r2SCAN+rVV10 gives wurtzite GaN doped with 25% Sc on the cation sites ((0001) film at -2% biaxial strain, one quasi-random Ga36Sc12N48 cell, lowest unconstrained path found for polarization reversal in 48 formula units) a VTS per cation of 24.02 Å^3, an axial ratio c/a of the saddle-point configuration of 1.690 and a computed E_gap (at the transition state) of 2.71 eV.

RPBE ΔSCF on r2SCAN+rVV10 geometries predicts that an F atom (bonded to S; F-S 1.57 Å; one of 2 alike) of intact adsorbed SF4 on bare Ir(111) (coverage 0.98 per nm²) (remark: not checked against measurements; at best metastable, as a reacted form is lower) has a ΔEB(F 1s) vs. SF₄(g) (F bound to S, 1.56 Å from its heavy neighbor) after adding the work function Φ of the adsorbate-free surface of -3.19 eV.

r2SCAN+rVV10 gives a V atom substituting for Mo in a free-standing 2H-MoS₂ monolayer at +4% biaxial strain (remark: not checked against measurements) an E_f (q = 0) relative to bcc V and bcc Mo of -0.04 eV.

ωB97M-V//ωB97X-D3(BJ) predicts that the dissociative (e,2e) reaction of gas-phase WCl₅(NH₂) leading to neutral WCl₄(NH₂) and the Cl⁺ ion (remark: not checked against measurements) has a thermochemical threshold at 0 K of 14.68 eV.

GGA-PBEsol predicts that (Mg, Hf)-codoped w-AlN with Mg on 25% and Hf on 25% of cation sites (stress-free, one quasi-random Al24Mg12Hf12N48 cell, single domain) (remark: the same calculation in r2SCAN+rVV10 missed its lab check; uncertain, as one strain is very soft) has a d33 of 74.5 pm/V, a d31 of -25.7 pm/V and a d15 of -2.7 pm/V.

r2SCAN meta-GGA predicts that an O atom (bonded to 4 In; 3.23 Å from the defect) at an O vacancy holding two H (charge 0; as two H on metals; the missing O was bonded to 4 In; nearest metals In at 2.0 Å, In at 2.1 Å, In at 2.9 Å, In at 3.2 Å and In at 3.6 Å) in In₂O₃ in the amorphous phase (remark: not checked against measurements; a learned potential made the glass; the structure isn't a minimum in HSE06; with the core hole its sign may differ) has an initial-state O 1s binding energy relative to the average for oxygen in the defect-free film of 0.71 eV and an initial-state O 1s core-level shift (CLS) from the same atom's binding energy in the pristine structure of 0.18 eV.

B2GP-PLYP-D3(BJ)//ωB97X-D3(BJ) predicts that the gas-phase dissociative electron attachment e⁻ + 1,3-C4F6 → CF2CFCFCF⁻ + F (parent molecule: hexafluoro-1,3-butadiene) (remark: not checked against measurements) has a thermochemical threshold at 0 K of 2.78 eV.

r2SCAN meta-GGA predicts that 1/2[1-10](110) slip in Rh [No. 225] (remark: not checked against measurements) has an unstable SFE with out-of-plane relaxation only of 1107 mJ/m², a position of the unstable stacking fault as a fraction of the slip vector (normal relaxation only) of 0.5 and a peak restoring shear stress from the GSFE curve, normal-only relaxation of 16.26 GPa.

r2SCAN+rVV10 gives Pca2₁ ZrO₂ with 3.12% Mn on cation sites, compensated by vacancies on 1.56% of O sites (stress-free, one quasi-random Zr31MnO63 cell) (remark: not checked against measurements) an average high-frequency dielectric constant ε∞ of 5.04.

harmonic transition-state theory on optB88-vdW//rev-vdW-DF2 gives the reaction NH2* → NH* + H* on Al/Ir-terminated IrAl(110) (remark: the same calculation in rev-vdW-DF2 missed its lab check on barriers) a log10(k1/s⁻¹), forward step, T = 200 °C of 4.0, a log10(k1/s⁻¹), forward step, T = 300 °C of 5.7, a log10(k1/s⁻¹), forward step, T = 400 °C of 6.8 and a log10 of the backward rate constant in site⁻¹ s⁻¹ at 300 °C and unit coverages of 1.9.

PW6B95-D3(BJ)//ωB97X-D3(BJ) predicts that the gas-phase reaction SiCl3(CH2CH2CH3) + Si(O)(OSiH3)3 → SiCl3(CH2CH2CH2) + Si(OH)(OSiH3)3 (second reactant: a molecular model of a non-bridging oxygen, which is an Si-O radical; surface modeled: silica) (remark: not checked against measurements) has a reaction enthalpy ΔHr (298 K) of -78.3 kJ mol⁻¹.

r2SCAN on r2SCAN+rVV10 geometries predicts that a Si atom (in Cl2HSi; bonded to H and 2 Cl, and to Si of the surface) of reacted SiHCl3 (split into Cl2HSi (on Ni and Si) and Cl (on Si)) on bare (010) surface of NiSi (space group Pnma, b < a and b < c) (coverage 0.89 per nm²) (remark: the thin slab distorts; the surface is metastable, as it has a lower form; other products may be lower) has a ground-state Bader charge of Si of 1.71 e, a Bader charge on core-ionised Si, counting the hole's positive charge of 1.06 e and a core-hole-induced increase in the adsorbate's Bader electron count (overestimates CT) of 0.82.